Calculated properties

At the rev-vdW-DF2 level, the reaction Rh(CH2CHCHCH2)(Cp)* → Rh(cyclo[CCHCHCHCH])(CH2CHCHCH2)* + H* on Rh(211) precovered with 7.3 CO per nm² (surface cell area 1.78 nm²) (remark: this method missed its lab check on clean surfaces' barriers) shows an E_TS − E_IS, with the adsorbed reactant as initial state of 1.27 eV and an E_TS − E(gas-phase reactant) of -1.84 eV.

At the r2SCAN+rVV10//rev-vdW-DF2 level, the reaction Ru(cymene)(chd)* → Ru(chd)* + cymene* on Ru(0001) precovered with 3.8 NH per nm² (1.59 nm² cell, chd: 1,3-cyclohexadiene, cymene: p-cymene) (remark: the same calculation in rev-vdW-DF2 missed its lab check on clean surfaces' barriers; DFT didn't follow the whole path; the saddle is mainly another motion than the bond's breaking) shows an E_TS − E_IS, with the adsorbed reactant as initial state of 0.93 eV.

According to optB88-vdW//rev-vdW-DF2, the loss of one H atom from adsorbed NH3 to the Al/Ru-terminated RuAl(110) surface, leaving NH2* and H* (remark: the same calculation in rev-vdW-DF2 missed its lab check) has an E_TS − E_IS, with the adsorbed reactant as initial state of 1.17 eV and an E_TS − E(gas-phase reactant) of 0.12 eV.

According to rev-vdW-DF2, the reaction Ir(C2H4)2(acac)* → Ir(C2H4)2* + acac* on Ir(100) (acac: acetylacetonate) (remark: this method missed its lab check; it probably has a faster way to split; DFT didn't follow the whole path) has an E_TS − E_IS, with the adsorbed reactant as initial state of 0.28 eV and an E_TS − E(gas-phase reactant) of -3.31 eV.

At the RPBE//rev-vdW-DF2 level, the reaction Mo(PF3)6* → Mo(PF3)5* + PF3* on Mo(110) precovered with 6.8 O per nm² (1.75 nm² cell) (remark: the reactant is unbound in this method, so this means little) shows an E_TS − E_IS, with the adsorbed reactant as initial state of 1.50 eV.

At the r2SCAN+rVV10//rev-vdW-DF2 level, the reaction CH2C(C)CH* → CH2CC* + CH* on Al/Cu-terminated θ-CuAl2(101) (remark: the same calculation in rev-vdW-DF2 missed its lab check) shows an E_TS − E_IS, with the adsorbed reactant as initial state of 1.44 eV.

According to optB88-vdW//rev-vdW-DF2, the reaction Ni(CH3CH(CH2)CH3)Cl* → Ni(CH3C(CH2)CH3)Cl* + H* on Al-terminated NiAl(100) (remark: the same calculation in rev-vdW-DF2 missed its lab check; the barrier may be too low, as DFT didn't follow the whole path) has an E_TS − E_IS, with the adsorbed reactant as initial state of 0.40 eV.

According to optB88-vdW//rev-vdW-DF2, the loss of one I atom from adsorbed SiICH3 to the Si/Ti-terminated Ti5Si3(0001) surface, leaving SiCH3* and I* (remark: the same calculation in rev-vdW-DF2 missed its lab check; the program warned about an electronic state; the saddle is mainly another motion than the bond's breaking) has an E_TS − E_IS, with the adsorbed reactant as initial state of 0.66 eV.

According to RPBE//rev-vdW-DF2, the reaction CH3CH2CH2* → CH3CHCH2* + H* on Mo/Si-terminated tetragonal MoSi2(110) has an E_TS − E_IS, with the adsorbed reactant as initial state of 1.10 eV.

At the rev-vdW-DF2 level, CH2CCC_ad → CHCCC_ad + H_ad on the (010) facet of ScSi terminated by both Sc and Si (axis lengths c < a < b) (remark: this method missed its lab check) shows an E_TS − E_IS, with the adsorbed reactant as initial state of 1.08 eV.

At the rev-vdW-DF2 level, Si2Cl6* → 2 SiCl3* over Ni–Si-terminated NiSi(111) bearing 2.6 PF3 per nm² (surface cell area 1.16 nm²) (remark: this method missed its lab check on clean surfaces' barriers; only an estimate, as no saddle converged; further bonds break past the saddle) shows an E_TS − E_IS, with the adsorbed reactant as initial state of 1.30 eV and an E_TS − E(gas-phase reactant) of 0.84 eV.

According to optB88-vdW//rev-vdW-DF2, the reaction Co(cyclo[C(CHCH3)CHCHCHCH])* → Co* + cyclo[C(CHCH3)CHCHCHCH]* on Co/Si-terminated CoSi2(110) (remark: the same calculation in rev-vdW-DF2 missed its lab check; the surface itself rearranges) has an E_TS − E_IS, with the adsorbed reactant as initial state of 0.66 eV.